CHCC(ads) → CH(ads) + C2(ads) on CoSi₂(111) (Si termination, O precoverage 8.1 nm⁻²), lateral cell area: 1.12 nm² by r²SCAN+rVV10//rev-vdW-DF2 (remark: the same calculation in rev-vdW-DF2 missed its lab check on clean surfaces' barriers; the surface itself rearranges; the layer rearranges into a lower form than its reference; an adsorbed state may be short-lived; the layer has a lower arrangement that the search missed; the barrier may be too high, as the path starts above the reactants' lowest state; counts from the reactant's rearranged layer; the top may be too high, as its layer is in a higher form than the reactant's; the search may have missed a lower arrangement of the layer; may include a further rebuilding of the surface) => activation barrier relative to the adsorbed reactant 2.13 eV, Ea,rev (from separately adsorbed products) 0.46 eV
C (space group Fd-3m, no. 227), substitutional gadolinium dopant (Gd_C), [defect] = 1×10²⁰ cm⁻³, q = -1, ignoring scattering from mobile carriers by HSE06 (partly with r²SCAN force constants) + T-matrix and Boltzmann transport (remark: the same calculation in r2SCAN missed its lab check on dopants that give free carriers; from a small supercell, whose images affect the defect strongly) => kL (T = 200 K) 377 W m-1 K-1, kL (T = 400 K) 391 W m-1 K-1, kL (T = 600 K) 375 W m-1 K-1
4H-SiC (space group P63mc), P on Si's site next to a vacancy of C, 4H polytype, charge +2, spin 1/2, on the quasi-cubic site of C and the quasi-cubic site of Si, about C3v symmetry, nucleus: Si with 4 C at 1.87 to 1.88 Å, 5.16 Å from the atom with the most spin by HSE06 => spin-up minus spin-down electron count in the atom's Voronoi cell 0.005 electrons, net s-electron spin within the atom's projector augmented-wave sphere 0.004 electrons
the gas-phase ion-pair formation e⁻ + SbCl2Br → SbClBr⁺ + Cl⁻ + e⁻ by r²SCAN-D4//ωB97X-D3(BJ) (remark: not checked against measurements) => thermodynamic energy threshold E_thr at 0 K 7.99 eV
cyclopentadiene (C5H6) on the mixed Si/Ti termination of Ti₅Si₃(0001) by r²SCAN+rVV10//rev-vdW-DF2 (remark: the same calculation in rev-vdW-DF2 missed its lab check; run without spin, with rev-vdW-DF2's change with spin added; the program warned about an electronic state) => surface binding energy of the adsorbate, Eb (negative if bound) -2.37 eV, formation energy with CH₄(g) and H₂(g) as reference states 4.39 eV
gas-phase ion-pair formation e⁻ + TeEtCl → TeCl⁻ + C2H5⁺ + e⁻ by r²SCAN-D4//ωB97X-D3(BJ) (remark: not checked against measurements) => thermodynamic energy threshold E_thr at 0 K 8.02 eV
added Zn atom in a-Al₃O₃N, ground-state site in each structural model, averaged over models by r2SCAN (remark: not checked against measurements; a learned potential made the glass) => trap level Et − Ev (2+/0) 2.29 eV
sphalerite-type GaN with Yb occupying 8.33% of the cation sublattice, cell and ions relaxed to zero stress, single Ga₄₄Yb₄N₄₈ SQS cell by HSE06 on r²SCAN+rVV10 geometries (remark: not checked against measurements) => total energy difference with respect to the wurtzite phase 30.3 meV per formula unit
an isolated pair of neutral Cu and Y atoms, lowest electronic state found, the interaction energy over the bare nuclei's repulsion by scalar-relativistic r²SCAN (remark: not checked against measurements) => ratio of the interatomic potential to the unscreened nuclear Coulomb repulsion at 1.2 Å 0.00326, ratio of the interatomic potential to the unscreened nuclear Coulomb repulsion at 1.3 Å 0.00219, ratio of the interatomic potential to the unscreened nuclear Coulomb repulsion at 1.4 Å 0.00146, ratio of the interatomic potential to the unscreened nuclear Coulomb repulsion at 1.5 Å 0.000950, ratio of the interatomic potential to the unscreened nuclear Coulomb repulsion at 1.6 Å 0.000602, ratio of the interatomic potential to the unscreened nuclear Coulomb repulsion at 1.8 Å 0.000181
a-In–Ga–Zn–O with cation ratio In:Ga:Zn = 1:3:6, O atom (bonded to 1 In, 1 Ga and 2 Zn; 3.30 Å from the defect) at an O vacancy holding one H (charge -1; as H on metal; the missing O was bonded to 1 Ga and 3 Zn; nearest metals Ga at 1.7 Å, Zn at 2.0 Å, Zn at 2.7 Å, Zn at 3.1 Å and Zn at 3.2 Å) by r2SCAN (remark: such values missed their lab check; a learned potential made the glass; it may ionize in a larger cell; metals trap two of the electrons, and in HSE06 such forms are almost never as stable as charge +1) => ¹⁷O quadrupole coupling C_Q (eQV_zz/h) -3.08 MHz, quadrupolar asymmetry parameter ηQ 0.42
a-In–Ga–Zn–O with cation ratio In:Ga:Zn = 3:1:2, In atom (bonded to 5 O; 3.00 Å from the defect) at interstitial H (charge -1; as a hydroxyl; nearest metals Zn at 2.3 Å, In at 2.4 Å, In at 2.7 Å, In at 2.8 Å and In at 3.0 Å) by HSE06 on r²SCAN geometries (remark: such values missed their lab check, which had only other elements; a learned potential made the glass; metals trap two of the electrons, and in HSE06 such forms are almost never as stable as charge +1; includes a lasting rearrangement of the glass; the sign means little, as η is near 1) => nuclear quadrupole interaction constant C_Q(¹¹⁵In) 234 MHz
O-vacancy defect near the interface of an amorphous HfO₂ film on amorphous InGaZn₄O₇, site with 1 In and 3 Zn neighbors in amorphous InGaZn₄O₇, 5.5 Å away from interface 1 by HISS (remark: one site in one model; a metastable level in HSE06; the glass itself may hold the carrier; not converged with the cell's size; the same calculation in HSE06 missed its lab check) => (+1/0) charge transition level above the VBM of amorphous InGaZn₄O₇ 2.84 eV
wurtzite GaN (space group P63mc), Li on Ga's site, net spin 3 μB at charge +1 and 2 μB at charge 0 by r2SCAN (remark: the same atoms are lower as another defect; the spin is unsure; one charge would lose its carrier to a band) => configuration-coordinate difference ΔQ between the q = +1 and q = 0 equilibrium geometries 0.73 amu^½ Å, ΔR_max between charge states +1 and 0 0.09 Å
amorphous SiO2 with 4.1 OH per nm², reaction O-H* + Ir(acac)3 → O-Ir(acac)2* + Hacac (Ir(acac)3 = tris(acetylacetonato)iridium) at a full inhibitor layer of (dimethylamino)trimethylsilane (bound by SiMe3(NMe2) + H* → SiC3H9* + C2H7N; 2.8 per nm²), less one molecule per cell,, 1.45 nm² cell, gas at 10 Pa by transition-state theory on HSE06-D3(BJ)//r²SCAN+rVV10 (remark: not checked against measurements; from a constrained structure, not a true saddle; one patch of a glass that a learned potential made; the slab has a lower form; the top may be a constrained point on the way into the layer; with estimated vibrations) => log10(net TOF / s⁻¹) at 150 °C, without competing reactions -21.6, log10(net TOF / s⁻¹) at 250 °C, without competing reactions -18.4, log10(net TOF / s⁻¹) at 350 °C, without competing reactions -16.1
beta-Si₃N₄, phosphorus replacing silicon adjacent to a missing nitrogen atom (P_Si–v_N), charge -3, spin 1/2, on the N site with 3 Si at a mean 1.74 Å, about Cs symmetry, nucleus: N with 3 Si at 1.72 to 1.77 Å, 3.08 Å from the atom with the most spin, mean of 2 alike by HSE06 (remark: its atoms moved far from the named sites) => local p-channel spin population (PAW-sphere projection) 0.021 electrons
cleavage of a bond to I in SiI₂N(C(CH₃)(NCH₃))(CH₃)* forming SiIN(C(CH₃)(NCH₃))(CH₃)* and I* on NiSi(111) terminated by a mixed Ni/Si layer by rev-vdW-DF2 => TS Si···I distance (bond cleavage) 2.96 Å, rigid-slab imaginary frequency at the first-order saddle point, given as a positive number 45 1/cm, q_ads(TS), net Bader charge -1.45 e, zero-point energy contribution to the forward activation barrier -0.01 eV